| Formula | Space group | Case | Functional | Valence band maximum below the vacuum level [eV] |
|---|---|---|---|---|
| Ba4SnF10 | I4/m | (101) surface, 10.3 Å film | r²SCAN | 5.2 |
| InAl2P3 | Cc | (010) surface, 17.8 Å film | N12 | 5.3 |
| BaIn2Te4(100) slab | I422 | 4.2 Å film | r2SCAN+D3(BJ)-ATM | 5.6 |
| YScCS(11-20) slab | R3m | 8.9 Å film | r²SCAN | 3.3 |